| compound | symmetry | system | functional | remark | result |
|---|---|---|---|---|---|
| BaTeSe2 | P4mm | Bi substituting for Se, 3.12% Bi | GGA-PBEsol | doubtful | electronic DOS in a window of about ±0.4 eV centered on the Fermi energy 0.226 states/eV per atom |
| LuAlB2O6 | R-3, rhombohedral | Cl atom occupying an O lattice site (ClO), 1 of 24 replaced | r2SCAN+D3(BJ) | - | calculated largest eigenvalue gap in the neighborhood of the Fermi level 3.457 eV; calculated HOMO-LUMO gap 2.058 eV |
| Mg4Au5Al(101) surface | P4/mmm, tetragonal | 12.7 Å thick | GGA-PBEsol | - | work function φ 4.0 eV |
| TiV2MoO10 | P4, tetragonal | neutral vanadium vacancy (Vac_V), 28-atom supercell | PBEsol+SOC | doubtful: differences from other cells or methods may come from unequal k-meshes, smearings or other settings | maximum site-projected spin moment 0.451 μB |
| MgPt4NiPd3 | Fmm2, orthorhombic | - | MACE-MPA-0 (machine-learned potential) | - | E_f -0.2 eV atom⁻¹ |
| CsTl2NbTe4 | I-42m, tetragonal | - | HSE06 hybrid DFT | - | calculated energy gap 2.3 eV |
| ordered Mg0.25Cd0.375Zn0.375S | Pm, monoclinic | neutral Cd vacancy (VCd) (site 1 of 3), pure-element reservoirs, 32-atom supercell | r2SCAN meta-GGA | - | formation energy E_f 4.5 eV |
| Zr4SnPN2(11-20) surface | P-6m2, hexagonal | 6.7 Å thick | r2SCAN meta-GGA | - | work function φ 3.5 eV |